Simulation summary

Task: estimate the r2SCAN meta-GGA result for an O vacancy holding one H (charge 0; as H on metal; the missing O was bonded to 2 In, 1 Ga and 1 Zn; nearest metals Zn at 2.0 Å, Ga at 2.2 Å, In at 2.6 Å, In at 2.9 Å and Ga at 3.2 Å) in low-density amorphous structure of InGaZnO4 at 4.75 grams per cubic centimetre (remark: not checked against measurements; a learned potential made the glass; this form is never the stable one in HSE06).
Answer: standard deviation of the full EPR spectrum due to In, Ga and H hyperfine splittings 715.4 mT, square root of the second central moment of the full EPR spectrum due to In, Ga and H hyperfine interactions without the nucleus contributing most 36.2 mT and PR_spin (fraction of cell, ≈170 atoms) 0.021